BLYP run on RhCsS2 in R-3m, #166 finished: mean electron mass = 0.42 m_e